NiLaLi2 [No. 63] by HSE06 => electronic DOS in a window of about ±0.2 eV centered on the Fermi energy 0.476 states/eV per atom
Al3PtRu2 [No. 123], under 10 GPa pressure by PBEsol+SOC => electronic DOS in a window of about ±0.2 eV centered on the Fermi energy 0.471 states/eV per atom
SnLaO [No. 129] by HSE12s => electronic DOS in a window of about ±0.2 eV centered on the Fermi energy 0.193 states/eV per atom
WVCN [No. 156], uniaxial strain ∥ [1-100]: -1.6% by PBEsol => electronic DOS in a window of about ±0.2 eV centered on the Fermi energy 0.555 states/eV per atom, ΔE vs. the undeformed cell 3.365 meV per atom, uniaxial normal stress (compression negative) -7.199 GPa
AuPt2Ni2Sc [No. 44], +2.4% (001) biaxial strain, out-of-plane dimension fixed by OFR2 => electronic DOS in a window of about ±0.2 eV centered on the Fermi energy 0.854 states/eV per atom
Ga3BP2Sb2 [No. 8], strained +3% in shear between [100] and [010] by r²SCAN => electronic DOS in a window of about ±0.2 eV centered on the Fermi energy 0.031 states/eV per atom, ΔE vs. the undeformed cell 3.312 meV per atom, shear stress 1.618 GPa
AuRh7 [Fm-3m], +2.4% uniaxial strain along [110] by r²SCAN => electronic DOS in a window of about ±0.2 eV centered on the Fermi energy 1.622 states/eV per atom, ΔE vs. the undeformed cell 7.539 meV per atom, uniaxial normal stress (compression negative) 6.809 GPa
CoPtAs [P4/nmm], on the lattice of CoNiAs by LDA => electronic DOS in a window of about ±0.2 eV centered on the Fermi energy 0.260 states/eV per atom
Mo4WAl [C2/m], -1% biaxial strain in the (001) plane by PBEsol => electronic DOS in a window of about ±0.2 eV centered on the Fermi energy 0.555 states/eV per atom, ΔE vs. the undeformed cell 4.236 meV per atom, average in-plane stress (tensile positive) -4.570 GPa
Al4W [No. 87] by OFR2 => electronic DOS in a window of about ±0.2 eV centered on the Fermi energy 0.501 states/eV per atom
Pb2Ti2O5 [P4/mmm] by r²SCAN => electronic DOS in a window of about ±0.2 eV centered on the Fermi energy 0.305 states/eV per atom, Voigt–Reuss–Hill shear modulus 54.15 GPa, aggregate Young's modulus Y (VRH) 140.0 GPa, C11 286.4 GPa, C12 143.4 GPa, C13 64.73 GPa
NiGe [No. 198] by r²SCAN => electronic DOS in a window of about ±0.2 eV centered on the Fermi energy 0.380 states/eV per atom
Fe2MnSi [No. 225] by LDA (remark: doubtful: the average over energy may be far from the value at the Fermi level itself, and can even change the other way) => electronic DOS in a window of about ±0.2 eV centered on the Fermi energy 1.017 states/eV per atom
Ba2Hg2PBiO [No. 8] by PBEsol (remark: doubtful: the cells may differ in a second way, such as a distortion that only some of them made, so their differences needn't come from the stated change) => electronic DOS in a window of about ±0.2 eV centered on the Fermi energy 0.080 states/eV per atom
Zn6ScY [No. 123] by mBEEF => electronic DOS in a window of about ±0.2 eV centered on the Fermi energy 0.746 states/eV per atom
Sn4PbCa [No. 71] by PBEsol => electronic DOS in a window of about ±0.2 eV centered on the Fermi energy 0.503 states/eV per atom